{"formula": "Na5CuPoO2", "sg": "P4/mmm, no. 123", "xc": "DFT (r2SCAN)", "remark": "without LO-TO splitting", "highest Γ-point phonon frequency [cm-1]": 645}
{"formula": "tungsten oxytribromide", "sg": "C2/m, no. 12", "xc": "r2SCAN+rVV10", "remark": "without LO-TO splitting", "highest Γ-point phonon frequency [cm-1]": 470}